First-principles data

Crystal & Symmetry & Case & Method & Remark & Result \\
\hline
TiN(001)/VN(110) interface & - & - & r2SCAN+rVV10 & - & interfacial work of separation 2.25 J/m^2; work of adhesion (lesser of the work of separation and twice the metal surface energy) 2.25 J/m^2; contact angle (CA) 74.9 °; vertical distance across the interface 1.94 Å \\
Zr(0001)/YF3(010) interface & - & - & r2SCAN+rVV10 with HSE06 band edges & - & n-SBH 3.00 eV \\
Im-3m W(110)/I41/amd WB(001) stack, coincidence cell 2 & - & - & r2SCAN+rVV10 & - & interfacial work of separation 6.10 J/m^2; smallest cross-interface atomic separation 2.25 Å; contact potential difference V_CPD 0.376 eV \\
interface of ZnxCd1−xSe (x = 0.3125) with Zn0.25Mg0.75Se0.75Te0.25, coherently strained to (001)-oriented InP & - & - & HSE06 + SOC & - & conduction band offset ΔEc (positive if lower in Zn0.3125Cd0.6875Se) 0.929 eV; valence band offset ΔEv (positive if lower in Zn0.25Mg0.75Se0.75Te0.25) 0.123 eV; theoretical bandgap of Zn0.3125Cd0.6875Se 1.56 eV; theoretical bandgap of Zn0.25Mg0.75Se0.75Te0.25 2.61 eV \\
P-6m2 MoC(10-10)/Pm-3m BaSnO3(110) stack, coincidence cell 2 & - & - & r2SCAN+rVV10 & this method failed a lab check: work of separation & interfacial work of separation 1.84 J/m^2 \\
interface of InxGa1−xAs (x = 0.5) with Al0.625Ga0.375As0.625Sb0.375, coherently strained to (001)-oriented InP & - & - & HSE06 + SOC & - & conduction band offset ΔEc (positive if lower in In0.5Ga0.5As) 0.914 eV; valence band offset ΔEv (positive if lower in Al0.625Ga0.375As0.625Sb0.375) -0.0269 eV; theoretical bandgap of In0.5Ga0.5As 0.652 eV; theoretical bandgap of Al0.625Ga0.375As0.625Sb0.375 1.54 eV \\
TaS2–MoTe2 monolayer interface & - & - & r2SCAN+rVV10 & - & Wad (unrelaxed) 0.350 J/m^2; out-of-plane spacing between the 2D layer and the electrode 3.46 Å; work function Φ of the contact 6.09 eV; vacuum level shift on adding the 2D layer -0.982 eV \\
tetragonal Tl5Ca2Cd6Te5F11 & #115 & nonmagnetic calculation & r2SCAN+rVV10 & - & formation enthalpy -1.93 eV/atom \\
interface of In0.375Ga0.625As0.625P0.375 with AlxGa1−xAs (x = 0.4375), coherently strained to (001)-oriented GaAs & - & - & HSE06 + SOC & - & conduction band offset ΔEc (positive if lower in In0.375Ga0.625As0.625P0.375) 0.477 eV; valence band offset ΔEv (positive if lower in Al0.4375Ga0.5625As) 0.186 eV; theoretical bandgap of In0.375Ga0.625As0.625P0.375 1.25 eV; theoretical bandgap of Al0.4375Ga0.5625As 1.92 eV \\
Fm-3m Pt(111) contact on Fm-3m SrCl2(111) & - & - & r2SCAN+rVV10 with HSE06 band edges & this method failed a lab check: a barrier's change between two metals on one substrate & n-SBH 3.57 eV; p-SBH 3.07 eV \\
tetragonal HfNi2Si2 & #139 & (103) facet, nonmagnetic calculation & DFT-PBEsol & - & specific surface energy 1.91 J/m^2 \\
hexagonal Hf4AlC3 & #194 & - & DFT (r2SCAN) & - & misfit strain for the best symmetry-preserving match to AlN(0001) 5.5 %; minimum coincidence cell area A_min on AlN(0001) for misfit up to 2% 109 Å²; misfit strain for the best simple symmetry-preserving match to AlN(0001) 5.5 %; ε_misfit on AlN(0001) (best simple lattice match) 5.5 % \\